Computed values

Q: What does DFT-HSE06 give for Hg₂CdS₂Se(010) surface in Cmc2₁ (d_slab = 10.9 Å)?
A: The surface energy is 0.2 J m⁻².

Q: What does PET-MAD-S 1.6 (machine-learned potential) give for AuScBaS₃(110) surface in Cmcm (d_slab = 11.3 Å)?
A: The surface energy is 0.5 J m⁻².